the Cu-Pt-Al compound CuPtAl3 in P2/m, no. 10 (1/1 superlattice) was studied in r2SCAN+SOC (remark: doubtful: it includes the strain energy of another functional's geometry), where its heat of formation equals -0.6 eV/atom.
Within MACE-MPA-0 (machine-learned potential), the Cr-Co-Al-Ga compound Cr2Co2AlGa in Aem2, no. 39 (2/2 superlattice) is found to have a heat of formation of -0.1 eV/atom.
La4PTeSe2 in P2/m, no. 10 was studied in PBEsol, where its heat of formation equals -1.8 eV/atom.
Within PBEsol, the Hf-Pt-Co-Ni compound HfPtCo2Ni2 in Imm2, no. 44 (3/3 superlattice) is found to have a heat of formation of -0.4 eV/atom.
Within MS-PBEl, the V-Ru compound V5Ru in Cmmm, no. 65 (remark: doubtful: it includes the strain energy of another functional's geometry) is found to have a heat of formation of -0.3 eV/atom.
the magnesium chromium molybdenum nitride Mg2CrMoN4 in P-6m2, no. 187 (1/1 superlattice) was studied in PET-OMat-S (machine-learned potential), where its heat of formation equals -0.8 eV/atom.
Within r2SCAN, the Ta-V-Pd-Au compound Ta5VPdAu in Pm, no. 6 (2/2 superlattice) is found to have a heat of formation of -0.1 eV/atom.
uranium oxytelluride in P4/nmm, no. 129 was studied in PBEsol, where its heat of formation equals -2.0 eV/atom.